ScPt2Al (Pmmm) by r²SCAN → ΔHf -1.19 eV atom⁻¹
RbNaPtH₆ (P312) by r²SCAN → ΔHf -0.39 eV atom⁻¹
WPd₆In (P4/mmm) by r²SCAN → ΔHf -0.25 eV atom⁻¹
Zr₂MoPd (P4/mmm) by r²SCAN → ΔHf -0.34 eV atom⁻¹
FrZnAmSe₃ (Cmcm) by r2SCAN+rVV10 → ΔHf -1.45 eV atom⁻¹
SrCoGa₄ (Pmma) by r²SCAN → ΔHf -0.35 eV atom⁻¹
C₃H₄N₆O₄ (Pna2₁) by r2SCAN+rVV10 → ΔHf -0.12 eV atom⁻¹
CuBr (Fm-3m) by r²SCAN → ΔHf -0.18 eV atom⁻¹ [experiment: CuBr (F-43m): formation enthalpy = -0.5421 eV/atom (298 K)]
Sc₂GaB₂ (Cmmm) by r²SCAN → ΔHf -0.73 eV atom⁻¹
AgMnScCl₆ (P3̄1c) by r2SCAN+U → ΔHf -1.76 eV atom⁻¹
Cs₂WBr₄Cl₂ (C2/m) by r2SCAN+U+rVV10 → ΔHf -1.45 eV atom⁻¹
Fe₂AuCl₆ (C2) by r2SCAN+U+rVV10 → ΔHf -0.81 eV atom⁻¹